{"compound": "H segregated to the coincidence interface between Cu(111) and W(110)", "system": "one solute atom per 1.11 nm², matched at 10:8 surface cells, rotated by 5.3°, W strained by -0.3% and -2.3%", "method": "RPBE", "remark": "not checked against measurements; an idealized interface, with no sites tried inside the W", "lowest segregation energy, referenced to an interstitial site in bulk Cu (negative values favour segregation) [eV]": -0.36}